Ba2Zn3As2O2 (I4/mmm, tetragonal) ((100) biaxial strain, ε = -1.5%) was studied in PBEsol (remark: doubtful: the gap is so narrow that the bands may be crossed or inverted), where its computed direct band gap equals 0.166 eV.